Computed values

1. Mo at the (11-22)[1-100] symmetric tilt grain boundary in hcp Ru, most stable site, one solute atom per 0.95 nm²: r2SCAN shortest Mo-Ru distance from the solute 2.66 Å, Bader charge of solute Mo 0.84 e, Voronoi cell volume of the Mo solute 14.4 Å³
2. Mo substituting for Ru at the Σ5 (310)[001] symmetric tilt grain boundary in CsCl-type RuAl, most stable site, one solute atom per 0.84 nm²: r2SCAN shortest Mo-Ru distance from the solute 2.49 Å, shortest Mo-Al distance from the solute 2.53 Å, Bader charge of solute Mo 0.16 e, Hirshfeld magnetic moment of the Mo solute 0.00 Bohr magnetons, Voronoi cell volume of the Mo solute 15.3 Å³